Calculated properties

r²SCAN run on BaSrAu4 in Immm finished: enthalpy of formation = -0.80 eV atom⁻¹
r²SCAN+rVV10 run on RbTe₂F₉ in No. 2 finished: enthalpy of formation = -2.48 eV atom⁻¹